DFT results

We ran HSE06 with spin–orbit coupling on electron carriers in hexagonal Sr₃SbN in P6₃/mmc and found that its Seebeck coefficient S at T = 600 K and doping concentration 1e+18 cm⁻³ is -580 uV/K, its Seebeck coefficient S at T = 600 K and doping concentration 1e+19 cm⁻³ is -384 uV/K, its Seebeck coefficient S at T = 600 K and doping concentration 1e+20 cm⁻³ is -198 uV/K and its Seebeck coefficient S at T = 600 K and doping concentration 1e+21 cm⁻³ is -60 uV/K. We ran HSE06 with spin–orbit coupling on electron carriers in trigonal Bi₄As₂S₃ in P3̄m1 and found that its Seebeck coefficient S at T = 600 K and doping concentration 1e+19 cm⁻³ is 0 uV/K. When hole transport in rhombohedral AgBi(SO₄)₂ in R3̄ is calculated with HSE06 with spin–orbit coupling, the Seebeck coefficient S at T = 600 K and doping concentration 1e+18 cm⁻³ is 800 uV/K, the Seebeck coefficient S at T = 600 K and doping concentration 1e+19 cm⁻³ is 601 uV/K, the Seebeck coefficient S at T = 600 K and doping concentration 1e+20 cm⁻³ is 403 uV/K and the Seebeck coefficient S at T = 600 K and doping concentration 1e+21 cm⁻³ is 205 uV/K. We ran HSE06 with spin–orbit coupling on holes in C16H24AgKN4O12 in I4/m (remark: The holes are so heavy that they may hop rather than move in bands, which the calculation assumes) and found that its Seebeck coefficient S at T = 600 K and doping concentration 1e+18 cm⁻³ is 742 uV/K, its Seebeck coefficient S at T = 600 K and doping concentration 1e+19 cm⁻³ is 544 uV/K, its Seebeck coefficient S at T = 600 K and doping concentration 1e+20 cm⁻³ is 345 uV/K and its Seebeck coefficient S at T = 600 K and doping concentration 1e+21 cm⁻³ is 151 uV/K. When electron carriers in 8H-ZnS is calculated with r2SCAN with spin–orbit coupling, the Seebeck coefficient S at T = 600 K and doping concentration 1e+20 cm⁻³ is -60 uV/K. We ran HSE06 with spin–orbit coupling on holes in Ba2Lu2O5 in P4/mmm and found that its Seebeck coefficient S at T = 600 K and doping concentration 1e+18 cm⁻³ is 783 uV/K, its Seebeck coefficient S at T = 600 K and doping concentration 1e+19 cm⁻³ is 585 uV/K, its Seebeck coefficient S at T = 600 K and doping concentration 1e+20 cm⁻³ is 391 uV/K and its Seebeck coefficient S at T = 600 K and doping concentration 1e+21 cm⁻³ is 223 uV/K. We ran HSE06 with spin–orbit coupling on hole transport in monoclinic Sn₅Se₇ in C2/m and found that its Seebeck coefficient S at T = 600 K and doping concentration 1e+18 cm⁻³ is 2 uV/K and its Seebeck coefficient S at T = 600 K and doping concentration 1e+19 cm⁻³ is 3 uV/K. When hole transport in orthorhombic KCuThS₃ in Cmcm is calculated with HSE06 with spin–orbit coupling, the Seebeck coefficient S at T = 600 K and doping concentration 1e+18 cm⁻³ is 777 uV/K, the Seebeck coefficient S at T = 600 K and doping concentration 1e+19 cm⁻³ is 578 uV/K, the Seebeck coefficient S at T = 600 K and doping concentration 1e+20 cm⁻³ is 382 uV/K and the Seebeck coefficient S at T = 600 K and doping concentration 1e+21 cm⁻³ is 196 uV/K. When electron carriers in hexagonal YNb₃S₆ in P6₃/mcm is calculated with r2SCAN with spin–orbit coupling (remark: The undoped crystal's own electrons and holes change the coefficient by 10 μV/K or more up to 10¹⁸ per cm³ at 600 K and up to 10¹⁹ at 900 K, and the second set's often at heavier doping and lower temperature too. Those values hang on the gap, and on giving electrons and holes the same relaxation time. r2SCAN usually makes a gap too narrow. HSE06 gives these bands a gap of 0.85 eV), the Seebeck coefficient S at T = 600 K and doping concentration 1e+21 cm⁻³ is -67 uV/K. When electron carriers in hexagonal La₃AgGeS₇ in P6₃ is calculated with HSE06 with spin–orbit coupling, the Seebeck coefficient S at T = 600 K and doping concentration 1e+21 cm⁻³ is -61 uV/K. We ran HSE06 with spin–orbit coupling on electron carriers in orthorhombic LaZr₂F₁₁ in Ibam and found that its Seebeck coefficient S at T = 600 K and doping concentration 1e+18 cm⁻³ is -745 uV/K, its Seebeck coefficient S at T = 600 K and doping concentration 1e+19 cm⁻³ is -546 uV/K, its Seebeck coefficient S at T = 600 K and doping concentration 1e+20 cm⁻³ is -348 uV/K and its Seebeck coefficient S at T = 600 K and doping concentration 1e+21 cm⁻³ is -150 uV/K. We ran HSE06 with spin–orbit coupling on electron carriers in orthorhombic K₂AgVS₄ in Fddd and found that its Seebeck coefficient S at T = 600 K and doping concentration 1e+18 cm⁻³ is -780 uV/K, its Seebeck coefficient S at T = 600 K and doping concentration 1e+19 cm⁻³ is -582 uV/K, its Seebeck coefficient S at T = 600 K and doping concentration 1e+20 cm⁻³ is -383 uV/K and its Seebeck coefficient S at T = 600 K and doping concentration 1e+21 cm⁻³ is -183 uV/K. When holes in BaSr2Te3 in P-3m1 is calculated with HSE06 with spin–orbit coupling, the Seebeck coefficient S at T = 600 K and doping concentration 1e+21 cm⁻³ is 49 uV/K. We ran r2SCAN with spin–orbit coupling on electron carriers in hexagonal La₃CuSiSe₇ in P6₃ and found that its Seebeck coefficient S at T = 600 K and doping concentration 1e+21 cm⁻³ is -39 uV/K. When hole transport in tetragonal ordered Mg₀.₂Hg₀.₈Se in I4̄m2 is calculated with r2SCAN with spin–orbit coupling (remark: The undoped crystal's own electrons and holes change the coefficient by 10 μV/K or more up to 10¹⁹ per cm³ at 300 K, up to 10²⁰ at 600 K and up to 10²⁰ at 900 K, and the second set's often at heavier doping and lower temperature too. Those values, of which some even have their sign reversed, hang on the gap, and on giving electrons and holes the same relaxation time. r2SCAN can close a real gap. HSE06 gives these bands a gap of 0.32 eV), the Seebeck coefficient S at T = 600 K and doping concentration 1e+19 cm⁻³ is 6 uV/K. When hole transport in rhombohedral BaNiF₆ in R3̄m is calculated with HSE06 with spin–orbit coupling, the Seebeck coefficient S at T = 600 K and doping concentration 1e+18 cm⁻³ is 769 uV/K, the Seebeck coefficient S at T = 600 K and doping concentration 1e+19 cm⁻³ is 571 uV/K, the Seebeck coefficient S at T = 600 K and doping concentration 1e+20 cm⁻³ is 374 uV/K and the Seebeck coefficient S at T = 600 K and doping concentration 1e+21 cm⁻³ is 188 uV/K. When electron carriers in tsumoite (BiTe) is calculated with HSE06 with spin–orbit coupling, the Seebeck coefficient S at T = 600 K and doping concentration 1e+18 cm⁻³ is 5 uV/K and the Seebeck coefficient S at T = 600 K and doping concentration 1e+19 cm⁻³ is -1 uV/K. We ran HSE06 with spin–orbit coupling on holes in NaB3H8 in Pmn21 and found that its Seebeck coefficient S at T = 600 K and doping concentration 1e+18 cm⁻³ is 757 uV/K, its Seebeck coefficient S at T = 600 K and doping concentration 1e+19 cm⁻³ is 559 uV/K, its Seebeck coefficient S at T = 600 K and doping concentration 1e+20 cm⁻³ is 361 uV/K and its Seebeck coefficient S at T = 600 K and doping concentration 1e+21 cm⁻³ is 171 uV/K. When electron carriers in monoclinic TaS₅ in P2₁/m is calculated with r2SCAN with spin–orbit coupling (remark: The undoped crystal's own electrons and holes change the coefficient by 10 μV/K or more up to 10²¹ per cm³ at 300 K, up to 10²¹ at 600 K and up to 10²¹ at 900 K, and the second set's often at heavier doping and lower temperature too. Those values hang on the overlap, and on giving electrons and holes the same relaxation time. r2SCAN can close a real gap. HSE06 gives these bands no gap), the Seebeck coefficient S at T = 600 K and doping concentration 1e+21 cm⁻³ is -6 uV/K. We ran r2SCAN with spin–orbit coupling on hole transport in 21H-SiC and found that its Seebeck coefficient S at T = 600 K and doping concentration 1e+18 cm⁻³ is 703 uV/K, its Seebeck coefficient S at T = 600 K and doping concentration 1e+19 cm⁻³ is 505 uV/K, its Seebeck coefficient S at T = 600 K and doping concentration 1e+20 cm⁻³ is 311 uV/K and its Seebeck coefficient S at T = 600 K and doping concentration 1e+21 cm⁻³ is 133 uV/K. We ran HSE06 with spin–orbit coupling on holes in Sr6SnO8 in Fm-3m and found that its Seebeck coefficient S at T = 600 K and doping concentration 1e+18 cm⁻³ is 811 uV/K, its Seebeck coefficient S at T = 600 K and doping concentration 1e+19 cm⁻³ is 613 uV/K, its Seebeck coefficient S at T = 600 K and doping concentration 1e+20 cm⁻³ is 415 uV/K and its Seebeck coefficient S at T = 600 K and doping concentration 1e+21 cm⁻³ is 223 uV/K. We ran HSE06 with spin–orbit coupling on holes in Ca2Bi2Se5 in P-3m1 and found that its Seebeck coefficient S at T = 600 K and doping concentration 1e+21 cm⁻³ is 57 uV/K. When electron carriers in trigonal Sn₂Sb₂Te₅ in P3̄m1 is calculated with r2SCAN with spin–orbit coupling (remark: The undoped crystal's own electrons and holes change the coefficient by 10 μV/K or more up to 10¹⁸ per cm³ at 300 K, up to 10¹⁹ at 600 K and up to 10²⁰ at 900 K, and the second set's often at heavier doping and lower temperature too. Those values, of which some even have their sign reversed, hang on the gap, and on giving electrons and holes the same relaxation time. r2SCAN usually makes a gap too narrow. HSE06 gives these bands a gap of 0.15 eV), the Seebeck coefficient S at T = 600 K and doping concentration 1e+19 cm⁻³ is 16 uV/K, the Seebeck coefficient S at T = 600 K and doping concentration 1e+20 cm⁻³ is -136 uV/K and the Seebeck coefficient S at T = 600 K and doping concentration 1e+21 cm⁻³ is -98 uV/K. We ran HSE06 with spin–orbit coupling on hole transport in Zr₃AlC₂ MAX phase and found that its Seebeck coefficient S at T = 600 K and doping concentration 1e+18 cm⁻³ is 9 uV/K, its Seebeck coefficient S at T = 600 K and doping concentration 1e+19 cm⁻³ is 9 uV/K, its Seebeck coefficient S at T = 600 K and doping concentration 1e+20 cm⁻³ is 9 uV/K and its Seebeck coefficient S at T = 600 K and doping concentration 1e+21 cm⁻³ is 12 uV/K.